First-principles data

| Compound | Space group | System | Functional | Remark | Surface energy [J/m²] | measured |
|---|---|---|---|---|---|---|
| AgNiSn<sub>2</sub>(10-10) | P-3m1 | 7.2 Å slab | WC | doubtful: it includes the strain energy of another functional's geometry | 0.96 | - |
| Li<sub>3</sub>PS<sub>2</sub>Se<sub>2</sub>(100) | P-42<sub>1</sub>m | 15.4 Å slab | SevenNet-l3i5 (machine-learned potential) | - | 0.18 | - |
| AlPO4 | I-4 | (100) surface, 10.1 Å film | GGA-PBE | doubtful: it includes the strain energy of another functional's geometry | 1.01 | - |
| WMo3 | Cmmm | (010) surface, 6.7 Å film | GGA-PBEsol | - | 3.27 | - |
| trigonal Te(0001) | P3<sub>1</sub>21 | 4.0 Å slab | PBEsol+D3 | doubtful: it includes the strain energy of another functional's geometry | 0.90 | - |
| wurtzite ZnSe(11-20) | - | 6.1 Å slab | GGA-PBEsol | doubtful: it includes the strain energy of another functional's geometry | 0.46 | ZnSe (F-43m): surface energy 0.6 J/m² ((110) face, fracture energy, fracture experiments) |
| ordered InP<sub>0.8</sub>As<sub>0.2</sub>(100) | Imm2 | 6.4 Å slab | SevenNet-0 (machine-learned potential) | - | 0.50 | - |
| WMoGeSi3 | P4mm | (110) surface, 9.1 Å film | GGA-PBEsol | - | 2.32 | - |
| CoZnOS | P3m1 | (11-20) surface, 6.9 Å film | DFT-LDA | doubtful: it includes the strain energy of another functional's geometry | 0.33 | - |
| TaTiO<sub>4</sub>(010) | Cmmm | 3.4 Å slab | GGA-PBE | - | 0.78 | - |
| B2 LiHg(110) | - | 11.5 Å slab | GGA-PBEsol | - | 0.64 | - |
| hexagonal WC(11-20) | P-6m2 | 7.3 Å slab | GGA-PBE | - | 3.76 | WC (P-6m2): mean surface energy 2.8 J/m² |
| Na<sub>2</sub>BiSbO<sub>4</sub>(100) | C2 | 8.8 Å slab | MACE-MPA-0 (machine-learned potential) | - | 0.46 | - |
| R-Nb<sub>2</sub>O<sub>5</sub>(100) | - | 19.4 Å slab | GGA-PBE | - | 0.63 | - |
| CuSn<sub>4</sub>(110) | Ccce | 11.1 Å slab | revPBE | doubtful: it includes the strain energy of another functional's geometry | 0.35 | - |
| NaAuPb | Fmmm | (110) surface, 4.9 Å film | GGA-PBEsol | - | 0.54 | - |
| zinc-blende ZnTe(110) | - | 17.5 Å slab | Stillinger-Weber (force field) | - | 0.72 | surface energy 0.56 J/m² ((110) face, fracture energy, fracture experiments) |
| HfSnO<sub>4</sub>(010) | Cmmm | 10.2 Å slab | GGA-PBE | doubtful: it includes the strain energy of another functional's geometry | 1.26 | - |
| InZrCN(110) | P4/mmm | 7.0 Å slab | GGA-PBE | - | 0.90 | - |
| rock-salt TlBr | Fm-3m | (001) surface, 16.9 Å film | r2SCAN+SOC | doubtful: it includes the strain energy of another functional's geometry | 0.10 | - |
| LaLuO<sub>3</sub>(100) | P2<sub>1</sub>/m | 11.9 Å slab | GGA-PBEsol | doubtful: it includes the strain energy of another functional's geometry | 0.76 | - |
| ordered PbSn<sub>2</sub>Se<sub>1.5</sub>Te<sub>1.5</sub>(110) | P2/m | 7.6 Å slab | GGA-PBEsol | - | 0.38 | - |
| SnO<sub>2</sub>(0001) | P3<sub>2</sub>21 | 6.3 Å slab | DFT-LDA | - | 1.28 | - |
| tetragonal WSi2 | I4/mmm | (110) surface, 6.9 Å film | GGA-PBE | - | 2.26 | - |
| IrCuAl<sub>2</sub>(110) | Cmme | 8.7 Å slab | rev-vdW-DF2 | doubtful: it includes the strain energy of another functional's geometry | 1.82 | - |
| Tl<sub>3</sub>Br<sub>2</sub>I(11-20) | P-6m2 | 6.8 Å slab | PET-MAD-S 1.6 (machine-learned potential) | - | 0.16 | - |
| VWMoSi<sub>6</sub>(100) | Fmm2 | 6.8 Å slab | GGA-PBE | - | 2.16 | - |
| Au<sub>2</sub>Cu<sub>2</sub>InSn(100) | I4mm | 8.0 Å slab | PET-MAD-S 1.6 (machine-learned potential) | - | 0.90 | - |
| PbCa<sub>2</sub>F<sub>6</sub>(10-10) | P-3m1 | 6.8 Å slab | PBEsol+D3(BJ) | doubtful: it includes the strain energy of another functional's geometry | 0.93 | - |
| TiPdGe(10-10) | P-62m | 15.4 Å slab | GGA-PBEsol | doubtful: it includes the strain energy of another functional's geometry | 2.01 | - |
| ZrSiC<sub>2</sub>(11-20) | P3m1 | 6.6 Å slab | GGA-PBEsol | - | 1.35 | - |
| CuIn<sub>4</sub>(110) | Ccce | 10.9 Å slab | GGA-PBEsol | - | 0.66 | - |